gaseous FeCpCl(CO) (name: carbonylchloro(cyclopentadienyl)iron) was studied in binary-encounter-Bethe (BEB) theory on Hartree-Fock orbitals with an ωB97M-V threshold (remark: not checked against measurements; Hartree-Fock's electronic state may differ from DFT's; a ground state's spin is unsure), where its total electron-impact ionization cross section at 50 eV equals 16.9 Å², its total electron-impact ionization cross section at 70 eV equals 18.3 Å², its total electron-impact ionization cross section at 100 eV equals 18.3 Å², its total electron-impact ionization cross section at 200 eV equals 15.1 Å², its total electron-impact ionization cross section at 500 eV equals 9.23 Å² and its total electron-impact ionization cross section at 1000 eV equals 5.70 Å².